First-principles data

MnS2 (#227), in the ferromagnetic phase / PBE (remark: doubtful: it includes the strain energy of another functional's geometry) / ΔE_f -0.54 eV per atom [expt.: MnS2 (hauserite, Pa-3): formation enthalpy -223.8 kJ/mol, or -0.7732 eV/atom (298.15 K)]
Pb2ZrTiS6 (Amm2) / PET-OMat-S (machine-learned potential) / ΔE_f -0.94 eV per atom
In2GaP3 (#156) / PBE / ΔE_f -0.27 eV per atom
Hf2ZrNbS8 (P-4m2) / PBE / ΔE_f -1.18 eV per atom
AgNiSn2 (#164) / vdW-DF / ΔE_f 0.04 eV per atom
PtS2 (P63/mmc) / optB88-vdW / ΔE_f -0.02 eV per atom [expt.: PtS2 (P-3m1): formation enthalpy -26 kcal/mol (298 K)]
ScCu2AlO4 (#12) / PBEsol / ΔE_f -2.25 eV per atom
MnGeSSe (Pmn21) / RPBE (remark: doubtful: it includes the strain energy of another functional's geometry) / ΔE_f -0.26 eV per atom
Cs2Ag2Br5I (#42) / PET-OMat-S (machine-learned potential) / ΔE_f -1.03 eV per atom
Dy3CoBi5 (#193) / PBE / ΔE_f -0.40 eV per atom
PtPd3Ge2Si2 (#38) / r²SCAN+rVV10 (remark: doubtful: it includes the strain energy of another functional's geometry) / ΔE_f -0.42 eV per atom
tetragonal CrB (#141) / rev-vdW-DF2 / ΔE_f -0.53 eV per atom [expt.: CrB (Cmcm): formation enthalpy -75.3 kJ/mol (298.15 K)]
GePb8C (#44) / r2SCAN (remark: doubtful: it includes the strain energy of another functional's geometry) / ΔE_f 0.57 eV per atom
Au3NiSn4 (#51) / MACE-MPA-0 (machine-learned potential) / ΔE_f -0.18 eV per atom
TiMoC (R3m) / r2SCAN / ΔE_f -0.48 eV per atom
Ga4P3As (#38) / r2SCAN / ΔE_f -0.50 eV per atom
Ir4SiGe3 (I4mm) / r2SCAN (remark: doubtful: it includes the strain energy of another functional's geometry) / ΔE_f -0.14 eV per atom
GdYBi2 (#166) / r2SCAN (remark: doubtful: it includes the strain energy of another functional's geometry) / ΔE_f -1.11 eV per atom
TiNbCo2 (#25) / SevenNet-0 (machine-learned potential) / ΔE_f -0.24 eV per atom
LaGdB8C4 (#139) / PET-OMat-S (machine-learned potential) / ΔE_f 0.00 eV per atom
Ba2Fe7Cd3O14 (#12) / PBE+U / ΔE_f -1.64 eV per atom
GeHfCSn (#160) / rev-vdW-DF2 / ΔE_f 0.19 eV per atom
Sr2TiSnO6 (#123) / PBEsol / ΔE_f -2.79 eV per atom
Ni4Sn3Si (Pm) / r2SCAN / ΔE_f -0.19 eV per atom
GaInSb2 (#46) / PET-OMAD-S (machine-learned potential) / ΔE_f -0.08 eV per atom
Ge2Ga2Te5 (#164) / optB88-vdW (remark: doubtful: it includes the strain energy of another functional's geometry) / ΔE_f -0.15 eV per atom
Cs2RbF3 (#139) / PBE / ΔE_f -2.64 eV per atom
BaMn2P2O8 (#147) / PBE+U / ΔE_f -2.82 eV per atom
FeMn2F10 (Pc) / PBE+U / ΔE_f -2.57 eV per atom
ZnSe (P63/mmc) / r2SCAN (remark: doubtful: it includes the strain energy of another functional's geometry) / ΔE_f -0.51 eV per atom [expt.: ZnSe (stilleite, F-43m): formation enthalpy -0.845 eV/atom]
α-cristobalite GeO2 / LAK (remark: doubtful: it includes the strain energy of another functional's geometry) / ΔE_f -1.78 eV per atom [expt.: GeO2 (phase not stated): formation enthalpy -580 kJ/mol (298 K)]
PbSn4S5 (I4/mmm) / PBE / ΔE_f -0.45 eV per atom